We ran r2SCAN on hexagonal Sc2Fe6Ge3 [No. 189] and found that its resistivity times mean free path along worst axis is 40.3 ×10⁻¹⁶ Ω m². We ran r2SCAN+U on TiP3O9 [Cc] and found that its magnetic moment is 0.1 μB/atom.